First-principles data

| Crystal | Method | Result |
|---|---|---|
| trigonal La2O2S(0001) on a rhombohedral LaSb5O12(10-11) substrate | r²SCAN+rVV10 with HSE06 band edges | barrier height for holes going from La2O2S to LaSb5O12 1.30 eV; barrier height for electrons going from LaSb5O12 to La2O2S 0.683 eV |
| trigonal PtS2(0001) on a monoclinic V2O5(001) substrate | r²SCAN+rVV10 with HSE06 band edges | barrier height for holes going from PtS2 to V2O5 2.24 eV; barrier height for electrons going from V2O5 to PtS2 0.608 eV |
| cubic CdSe(110) on a monoclinic BaBiO3(10-1) substrate | r²SCAN+rVV10 with HSE06 band edges | barrier height for holes going from CdSe to BaBiO3 -0.663 eV; barrier height for electrons going from BaBiO3 to CdSe 0.139 eV |
| R-3 NaBiO3(0001) on P63/mmc MoSe2(0001) | r²SCAN+rVV10 with HSE06 band edges | barrier height for holes going from NaBiO3 to MoSe2 -2.25 eV; barrier height for electrons going from MoSe2 to NaBiO3 -1.02 eV |